Simulation summary

Formula & Symmetry & Functional & ν of the strongest IR band [cm-1] & Highest infrared intensity among the vibrational modes [km/mol] & Total infrared intensity [km/mol] & Maximum polar LO phonon wavenumber [cm-1] \\
\hline
Cu$_{3}$Se$_{2}$O$_{6}$Cl$_{2}$ & C2/m, monoclinic & r²SCAN+rVV10 and HSE06 & 637 & 1638 & 5732 & 837 \\
TiCuBaS$_{3}$ & Cmcm, orthorhombic & r²SCAN and HSE06 & 214 & 1195 & 3028 & 346 \\